Calculated properties

Crystal  Space group  Method  Remark  Result
CrAu2Pd intermetallic  P4/mmm  DFT-r2SCAN  without LO-TO splitting  highest-frequency Γ mode without LO–TO splitting 200 cm⁻¹
In3Zn2Sn intermetallic  P4/mmm  PET-MAD-S 1.6 (machine-learned potential)  -  formation energy per atom 0.11 eV/atom